First-principles data

silanol-bearing α-cristobalite SiO2(101) (4.9 single SiOH/nm²), one impact of a neutral 50 eV Ar atom, incident along the normal, aimed at a point 0.1 Å from the highest Si atom, on a line that passes 0.87 Å from O at the top and 1.68 Å from H 0.1 Å above the top, slab at 0 K, at the moment of the greatest force on the projectile by r²SCAN (remark: not checked against measurements; one trajectory, not a mean) -> P.E. w.r.t. the resting slab and a non-interacting projectile 16.50 eV
gas-phase abstraction from Ta(CH3)3Cl2 by GeH3 to form Ta(CH3)3Cl and GeH3Cl by PW6B95-D3(BJ)//ωB97X-D3(BJ) (remark: the same calculation in ωB97M-V missed its lab check on transition metals' reaction enthalpies; strong spin-orbit coupling is left out) -> molar reaction enthalpy ΔrH at T = 298 K 15.9 kJ/mol
wurtzite AlN, V_Al-Ca_Al associate, overall spin moment 0 μB when the defect charge is 0, 1 μB when it is -1 by DD-r²SCAN + one-dimensional multiphonon theory with HSE06 coupling (remark: a lower electronic state was found; other routes probably dominate; such values missed their lab check badly, and real capture can be far faster) -> hole-capture cross section of the -1 charge state at 300 K, direct multiphonon process 7.3e-20 cm²
reaction Si2Cl6* → 2 SiCl3* on Ni-terminated δ-Ni2Si(100) (axes b < a < c) precovered with 3.8 Cl per nm², cell cross-section 1.05 nm^2 by RPBE//rev-vdW-DF2 (remark: the layer rearranges into a higher form than its reference, and a lower one may exist; the barrier may be too high, as the path starts above the reactants' lowest state; the surface itself rearranges; only an estimate, as no saddle converged; the reactant is unbound in this method, so this means little) -> activation energy from the adsorbed reactant 1.23 eV
the reaction Al(C2H5)3F* → Al(C2H5)3* + F* on Al-terminated D023-ZrAl3(110) by optB88-vdW//rev-vdW-DF2 (remark: this method puts whole depositions too far uphill) -> energy of reaction with all species adsorbed separately 0.15 eV
reaction Mo((CH3)3CN)2(N(CH3)2)2* + O* → Mo((CH3)3CN)2(CH3NCH2)(N(CH3)2)* + OH* on Mo(321) precovered with 7.8 O per nm², cell cross-section 1.67 nm^2 by rev-vdW-DF2 (remark: the layer rearranges into a higher form than its reference, and a lower one may exist) -> C-H separation at the saddle point for the dissociating bond 1.43 Å, TS H···O distance (bond formation) 1.23 Å, rigid-slab imaginary frequency at the first-order saddle point, given as a positive number 1528 cm-1, net QTAIM charge on the adsorbate in the transition state -1.89 e, zero-point vibrational energy correction to the forward reaction barrier -0.16 eV
rutile SnO2 (P42/mnm), Ta_Sn-Al_Sn associate, charge +1, spin 1/2, about Cs symmetry, nucleus: Ta with 6 O at 1.92 to 2.06 Å, part of the defect, 4.7 Å from the atom with the most spin by HSE (remark: transition-metal guests' couplings missed their lab check; the PAW potential made test molecules' isotropic parts too large; the isotropic part lacks core polarization; in a test radical the isotropic part was over 25% off the all-electron value) -> A(¹⁸¹Ta) principal component (smallest in magnitude) -0.41 MHz, ¹⁸¹Ta principal hyperfine constant of second-largest magnitude -0.61 MHz, principal ¹⁸¹Ta hyperfine coupling constant (largest in magnitude) -0.68 MHz
θ-Al2O3 (C2/m), interstitial C, in the lowest form on its migration path by r²SCAN (remark: not checked against measurements) -> relaxation volume (charge state -2, electron reservoir at the VBM) 14.9 Å³, V_rel (q = -2, EF = CBM) 0.5 Å³
HfO2(001) (monoclinic, hydroxylated, bridging OH at 7.6 nm⁻²), F atom (bonded to B; accepting an H bond from O; one of 2 alike) of intact adsorbed BF3, adsorption density 0.95 nm⁻² by PBEsol ΔSCF on r²SCAN+rVV10 geometries (remark: not checked against measurements) -> ΔBE(F 1s) vs. F bonded to B in BF3(g) -3.58 eV
BP (F-43m) with C on 1.56% of the B sites (6.7×10²⁰ cm⁻³), periodic array of neutral dopants, at the undoped r2SCAN lattice by r²SCAN (remark: not checked against measurements) -> spin-orbit-induced change in the band-filling energy EF − Ec of the undoped host at equivalent rigid-band electron doping 0.000 eV
amorphous InGaZnO4 of low density (4.75 g/cm³), O atom (neighbours Zn at 1.84 Å (which has 3 O), Zn at 1.91 Å (4 O), In at 2.02 Å (4 O)), defect-free, quenched sample 6, rearranged to a lower form, 1 eV broadening, energy scale calibrated to ZnO's measured peak by LAK with a full core hole on r²SCAN geometries (remark: not checked against measurements; a learned potential made the glass) -> O K-edge absorption cross section at the 1st of 3 peaks 1.08 Mb, cross section at the 2nd of 3 maxima in the O K-edge NEXAFS 0.68 Mb, O K-edge XANES intensity at the top of peak 3 of 3 (as a cross section) 0.47 Mb
amorphous ternary oxide containing indium and gallium in a mole ratio of 3 to 1, In atom (with a share of the trapped electrons; neighbours O at 2.12, 2.26, 2.41, 2.46 and 2.53 Å; nearest metal Ga at 3.24 Å; 1.85 Å from the defect) at an O vacancy (charge 0; the missing O was bonded to 2 In and 1 Ga; nearest metals In at 1.9 Å, In at 2.1 Å, Ga at 2.1 Å, In at 3.4 Å and In at 3.5 Å) by r²SCAN (remark: not checked against measurements; a learned potential made the glass; it may ionize in a larger cell; with the core hole its sign may differ) -> initial-state chemical shift of the In 1s binding energy from its mean in the defect-free film 0.41 eV, initial-state contribution to the In 1s binding energy shift, referenced to the same atom with no defect present 0.32 eV
beta-Ga2O3 (C2/m), Li_Ga, -2 charge state, 6-fold coordinated Ga site, Cs symmetry by HSE06 at r²SCAN's lattice -> interatomic distance d_Li–O from the defect Li, averaged over 3 adjacent O atoms 2.006 Å
Ni_6 on clean Si(100)-p(2×2) with buckled dimers, most favorable stacked or standing-up configuration by r²SCAN+rVV10 (remark: an atom lies within the surface; the lowest form lies wholly beneath the top layer; the heaped form may be barely stable, or a saddle) -> d_min(Ni-Ni) in the cluster 2.35 Å, shortest bond length to surface Si 2.16 Å, net Hirshfeld spin moment of the cluster 0.9 μB, cluster–support adhesion energy, E_adh (gas-phase cluster fixed in the adsorbed geometry as reference, positive for binding) 17.24 eV
Al(CH3CH(CH2)CH3)2Cp on the Al-terminated Ni2Al3(10-11) slab by optB88-vdW//rev-vdW-DF2 (remark: the same calculation in rev-vdW-DF2 missed its lab check; an adsorbate's ring lies on the surface, and has nearly left its metal) -> ΔEf (reference: Al(CH3CH(CH2)CH3)2Cp gas) -2.16 eV, ΔEf (vs. Al(s), CH4(g), H2(g)) 8.50 eV
cubic Au (Fm-3m), Pt substituting for Au at the (111) coherent twin boundary by r²SCAN (VASP) -> net atomic charge of Pt from Bader analysis, site nearest the fault plane -0.1 e, minimum Pt–Au separation for the site nearest the fault plane 2.896 Å, distance of the Pt atom from its nominal position when occupying the site nearest the fault plane 0.00 Å, QTAIM charge of Pt at a site remote from the fault -0.1 e, minimum Pt–Au distance far from the fault plane 2.895 Å, off-site shift Δr(Pt) at a site remote from the fault 0.00 Å
O transport along the coincidence interface of Ir(111) with TaN(0001) of WC type, N-terminated, 16:13 coincidence cell, rotation angle 13.9°, TaN strained by 2.7% and 2.7% by r²SCAN (remark: this method missed its lab check; an idealized interface; metastable, as the host can rebuild around the defect; some host atoms leave their sites in the lowest form) -> activation energy for diffusion along [-101] (including any defect formation energy) 1.67 eV, activation energy for diffusion along [1-21] (including any defect formation energy) 1.67 eV, minimum activation energy over directions, referenced to bulk diffusion -1.19 eV, lowest grain-boundary diffusion activation energy relative to bulk, including the segregation energy -3.46 eV
zinc blende InP, Se_P-C_P associate, charge 0, Cs symmetry, local vibrational mode: the highest of 3, mainly a stretch of In-C by HSE06 at r²SCAN's lattice -> harmonic wavenumber for a supercell of 64 lattice sites with single-k-point sampling 556 cm-1
reaction TiCpCl3* + H* → TiCpCl2* + HCl* on Si/Ti-terminated Ti5Si3(0001) by harmonic transition-state theory on rev-vdW-DF2 (remark: this method missed its lab check on barriers; the program warned about an electronic state; an adsorbate's ring lies on the surface, and has nearly left its metal; the path's real top is probably higher; only an estimate, as no saddle converged) -> log10 of the reverse rate coefficient in s⁻¹ per surface site at 300 °C, for unit coverages of the reacting species 6.5
In-Ga-Zn oxide (amorphous, 2:1:3 metal atomic ratio), O atom (bonded to 2 Ga and 1 Zn at 1.81 to 1.99 Å), non-defective cell, melt-quench realization 3 by r²SCAN (remark: such values missed their lab check; a learned potential made the glass) -> ¹⁷O quadrupolar coupling constant C_Q 4.95 MHz, EFG tensor asymmetry 0.48
a regular Ge-Si bond near the interface of SiO2 on Ge(001), 0.2 Å into the amorphous SiO2 from interface 2, at a site bonded to 2 Ge + 1 O + 1 Si by HSE (remark: one site in one model; one charge is only metastable; includes a wider rearrangement of the stack; the defect moves or rebonds away from this site; not converged with the cell's size; this method missed its lab check) -> (+2/+1) charge transition level above the Ge VBM -0.10 eV, depth of the (+2/+1) transition level below the Ge conduction band edge 0.76 eV, defect level (+2/+1) above EV of a-SiO2 3.66 eV, (+2/+1) charge transition level below the CBM of amorphous SiO2 3.81 eV
amorphous In-Ga-Zn oxide (In:Ga:Zn = 4:1:1), In atom (bonded to 5 O; 2.96 Å from the defect) at interstitial H (charge -1; as a hydroxyl; nearest metals Zn at 2.3 Å, In at 2.6 Å, In at 2.6 Å, Zn at 2.9 Å and In at 3.0 Å) by LAK on r²SCAN geometries (remark: such values missed their lab check, which had only other elements; a learned potential made the glass; it may ionize in a larger cell; metals trap two of the electrons, and in HSE06 such forms are almost never as stable as charge +1) -> ¹¹⁵In NMR quadrupolar coupling parameter C_Q 265 MHz
aqueous-phase rupture of the Si-H bond of the Si model SiH(SiH3)2-H by OH⁻ accompanied by N(CH3)4⁺, associative mechanism, 3 additional explicit waters, preformed etchant complex at 1 mol/L by ωB97M-V/C-PCM//B3LYP-D4 (remark: this method missed its lab check; rough, as its top isn't a saddle) -> log10 of the reaction rate per bond in 1/s from the Eyring equation at 25 °C with the preassociated etchant complex at 1 M 1.6
gaseous AuMe3(PMe3), name: trimethyl(trimethylphosphine)gold by G0W0@ωB97X-D3(BJ)//ωB97X-D3(BJ) (remark: not checked against measurements) -> binding energy of occupied level 1, counted from the highest, with levels of like energy grouped 8.0 eV, binding energy of occupied level 2, counted from the highest, with levels of like energy grouped 8.7 eV, binding energy of occupied level 3, counted from the highest, with levels of like energy grouped 10.2 eV, binding energy of occupied level 4, counted from the highest, with levels of like energy grouped 10.3 eV, binding energy of occupied level 5, counted from the highest, with levels of like energy grouped 10.6 eV, binding energy of occupied level 6, counted from the highest, with levels of like energy grouped 12.1 eV
amorphous ternary oxide containing indium and gallium in a mole ratio of 1 to 5, O atom (neighbours Ga at 1.89 Å (which has 3 O), Ga at 1.90 Å (5 O), Ga at 1.93 Å (5 O); 2.57 Å from the defect) at an O vacancy with one H 2.1 Å away (charge 0; as H on metal; the missing O was bonded to 3 Ga; the metals nearest to the vacant site are Ga at 1.7 Å, Ga at 2.2 Å, Ga at 2.4 Å, Ga at 3.2 Å and Ga at 3.4 Å) by r²SCAN (remark: not checked against measurements; a learned potential made the glass; this form is never the stable one in HSE06) -> one-third of the trace of the ¹⁷O hyperfine tensor -64.0 MHz, ¹⁷O hyperfine principal value (smallest in magnitude) -50.4 MHz, intermediate-magnitude ¹⁷O A-tensor principal component -50.9 MHz, ¹⁷O hyperfine coupling Azz (largest-magnitude principal value) -90.7 MHz
In-Ga-Zn oxide (amorphous, 1:4:1 metal atomic ratio), In atom (bonded to 5 O; 3.57 Å from the defect) at interstitial H (charge -1; as H on metal; nearest metals In at 1.8 Å, In at 3.0 Å, Ga at 3.1 Å, Ga at 3.2 Å and Ga at 3.2 Å) by HSE06 on r²SCAN geometries (remark: such values missed their lab check, which had only other elements; a learned potential made the glass; usually not the lowest form at this charge; includes a lasting rearrangement of the glass) -> ¹¹⁵In NMR quadrupolar coupling parameter C_Q 246 MHz
MoSi2 (I4/mmm), cleavage through a sheet of S on Si sites in the (001) plane, C11b structure, 2.44 S per nm² or 1 per 4 primitive cells of the plane, neutral cell, cut between atomic planes 1.33 Å apart, with Si outermost on both sides by PBEsol on rescaled r²SCAN geometries (remark: not checked against measurements) -> segregation energy per S atom from the bulk to the relaxed fracture surface (negative for an embrittler) -2.26 eV, relaxed (W_sep − W_sep,pure)/W_sep,pure -16.8 %, relaxed work of separation W_sep (both surfaces combined) 4.39 J m-2
N2(ads) on Rh(111) (1.9 CH3C5H4/nm² preadsorbed), cell cross-section 1.57 nm^2 by RPBE//rev-vdW-DF2 (remark: the same calculation in rev-vdW-DF2 missed its lab check on clean surfaces) -> energy of adsorption (negative = exothermic) -0.16 eV
Ru(CO)4 adsorbed on Ru(0001) with an O precoverage of 5.9 nm⁻², cell cross-section 1.02 nm^2 by rev-vdW-DF2 -> shortest bond from adsorbate Ru to surface Ru 2.58 Å, nearest surface Ru distance from adsorbate C 2.09 Å, nearest surface Ru distance from adsorbate O 2.38 Å, longest intra-adsorbate Ru-C bond length 2.06 Å, longest intra-adsorbate C-O bond length 1.21 Å
4H-SiC, F_i-Mg_Si associate, 4H polytype, charge +1, C1 but nearly Cs symmetry, local vibrational mode: the 3rd highest of 5, mostly of atoms other than the defect's F and Mg, in a phonon gap by r²SCAN (remark: its lab check passed, but had no case like this; the ground state's spin is unsure) -> ²⁴Mg → ²⁶Mg isotope shift of the harmonic frequency (defect Mg atom substituted) -1.1 cm-1
polar orthorhombic (Pca21) ZrO2 with Si on 3.12% of the cation sites and Sn on 3.12% of the cation sites, stress-free, one quasi-random Zr30SiSnO64 cell, single domain, axis 1 the long one and 3 along the polarization as counted from fluorite by r²SCAN (remark: not checked against measurements) -> stiffness matrix element C44 78 GPa, stiffness matrix element C55 56 GPa, stiffness matrix element C66 100 GPa
In-Ga-Zn oxide (amorphous, 1:3:2 metal atomic ratio), O atom (neighbours Ga at 1.85 Å (which has 4 O), Zn at 2.07 Å (5 O), In at 2.09 Å (5 O); 2.43 Å from the defect) at an O vacancy (charge +2; the missing O was bonded to 1 In and 2 Ga; nearest metals Ga at 2.4 Å, In at 2.5 Å, Ga at 2.5 Å, Zn at 2.9 Å and Zn at 3.3 Å) by LAK on r²SCAN geometries (remark: such values missed their lab check; a learned potential made the glass) -> ¹⁷O quadrupolar coupling constant C_Q 4.05 MHz, EFG tensor asymmetry 0.64